Calculated properties

formula, case, functional, Hirshfeld spin population ρs(Cp), Cl Hirshfeld spin population, lowest Hirshfeld ligand spin population ρs(CO), highest Hirshfeld spin population on one carbonyl ligand
gaseous MoCpCl(CO)3⁺, "doublet, cation of: tricarbonylchloro(cyclopentadienyl)molybdenum", ωB97X-D3(BJ), 0.05, 0.14, 0.03, 0.11